{"formula": "La4In", "sg": "I4/m", "xc": "DFT (r2SCAN)", "formation energy [eV/atom]": -0.29}
{"formula": "AuCsI4O12", "sg": "C2, #5", "xc": "DFT (r2SCAN)", "formation energy [eV/atom]": -0.45}